First-principles data

## Ni(iPr-amd)2 adsorbed on Al/Ni-terminated NiAl(110) precovered with 0.6 iPr-amd per nm², 1.64 nm² cell, iPr-amd: N,N'-diisopropylacetamidinate
r2SCAN+rVV10//rev-vdW-DF2 results
remark: the same calculation in rev-vdW-DF2 missed its lab check on clean surfaces; the layer rearranges into a higher form than its reference, and a lower one may exist
adsorption energy (negative if bound): -1.99 eV
change in adsorption energy from the clean surface (positive if weaker): 0.24 eV

## freestanding Hf₀.₅Zr₀.₅O₂ membrane with (011) faces and 8 cation layers, derived from the polar oIII polymorph (Pca2_1), polar axis c, Hf and Zr in alternate planes, with 3 × (O added as a peroxide) on each face per 37 Å² cell
one-shot HSE06 on r2SCAN+rVV10 orbitals and geometries results
remark: not checked against measurements
energy of the crystal that it was cut from relative to the bulk monoclinic (P21/c) phase: 66.1 meV per cation

## amorphous 1:4:1 indium-gallium-zinc oxide, O atom (of a hydroxyl; neighbours Ga at 1.89 Å (which has 5 O), Ga at 1.90 Å (4 O); H at 1.002 Å; 1.0 Å from the defect) at interstitial H (charge -1; as a hydroxyl; nearest metals Ga at 2.3 Å, Ga at 2.4 Å, Ga at 2.6 Å, Ga at 2.7 Å and Ga at 2.8 Å)
r2SCAN results
remark: such values missed their lab check; a learned potential made the glass; metals trap two of the electrons, and in HSE06 such forms are almost never as stable as charge +1; includes a lasting rearrangement of the glass
quadrupole coupling C_Q of ¹⁷O: 5.77 MHz
field-gradient asymmetry η: 0.46

## bare amorphous Al2O3, Ru atom (bonded to 10 C, and to Al of the surface) of intact adsorbed RuCp2, coverage 0.90 per nm²
r2SCAN on r2SCAN+rVV10 geometries results
remark: one small patch, and a learned potential made the glass; a bond of the surface opens
Bader charge of Ru (ground state): 0.36 e
Bader charge of Ru (with the core hole, counting its charge): 0.18 e
adsorbate's gain of Bader electrons with the core hole (which overstates the charge transfer): 0.12